Al2Cu [No. 140], freestanding 0.75-nm-thick (101)-oriented thin film, 12 atomic layers, Al termination top and bottom, bulk-truncated d12(Al–Cu) = 0.34 Å, ordered Cl adatoms (4.3 nm⁻²) on the top face only by r2SCAN meta-GGA → relaxed d_1,2 (top layer = 1) 0.163 Å, relaxed d_2,3 (top layer = 1) 0.500 Å, relaxed d_3,4 (top layer = 1) 1.082 Å